DFT results

| Formula | Case | Method | Remark | Result |
|---|---|---|---|---|
| gallium(III) nitride | defect pair of a vacancy on the nitrogen sublattice and arsenic replacing nitrogen, charge +1, atom: Ga with 2 N at 1.96 Å, 1 As at 2.28 Å and 1 Ga at 2.69 Å, 1.7 Å from the defect | DFT (r2SCAN) | - | Bader charge of Ga (ground state) 0.87 e; change in the Bader charge of Ga (from the perfect crystal) -0.74 e |
| beta-gallium(III) oxide | interstitial hydrogen atom, in the q = +1 charge state | DFT (r2SCAN) | - | Bader charge of Ga (one atom 2.6 Å from the defect's centre) 1.99 e; Bader charge of O (mean over 2 atoms 3.3 Å from the defect's centre) -1.29 e; Bader charge of O (one atom 3.4 Å from the defect's centre) -1.29 e |
| amorphous InGaZnO4 with 6.9 OH per nm² | surface Ga atom (bonded to 5 O; 4.4 Å below the adsorbate-free surface's top heavy atom) beside reacted GaCl3 (split into Cl2Ga (on O) and Cl (on Zn)), coverage 0.86 per nm² | r2SCAN on r2SCAN+rVV10 geometries | one small patch, and a learned potential made the glass; the surface is metastable, as it has a lower form; other products may be lower | Bader charge of Ga (ground state) 1.92 e; Bader charge of Ga (with the core hole, counting its charge) 2.30 e |
| clean (110)-oriented GaAs surface | surface Ga atom (bonded to 3 As, and to Cl of the adsorbate; 0.2 Å below the adsorbate-free surface's top heavy atom) beside reacted SiH2Cl2 (split into ClH2Si (on As) and Cl (on Ga)), θ = 0.74 nm⁻² | r2SCAN on r2SCAN+rVV10 geometries | other products may be lower | Bader charge of Ga (ground state) 0.95 e; Bader charge of Ga (with the core hole, counting its charge) 0.95 e |